Compound & Space group & Theory & Remark & Formation energy from the elements [eV/atom] \\
\hline
Fe$_3$YLa$_2$Si$_6$ & C2/m, No. 12 & DFT-HSE06 & - & -0.3 \\
VHf$_2$C$_2$ & R$\bar{3}$m, No. 166 & DFT (LDA) & - & -0.6 \\
BiCdCs & P4/nmm, No. 129 & r2SCAN+SOC & doubtful: it includes the strain energy of another functional's geometry & -0.4 \\
InBiS2 & R3m & DFT (LDA) & - & -0.4 \\